Computed values

S on the Ir site at the coincidence interface between IrAl(110) and O-terminated α-quartz SiO2(0001), one solute atom per 1.27 nm², matched at 10:6 surface cells, rotated by 0°, SiO2 strained by 1.4% and -0.6%
functional: RPBE
remark: not checked against measurements; an idealized interface, with no sites tried inside the SiO2; the partner has distorted; the solute relaxes over 1 Å off that site
ΔE_seg for the lowest-energy segregation site, bulk IrAl substitutional reference (negative = attractive): -4.01 eV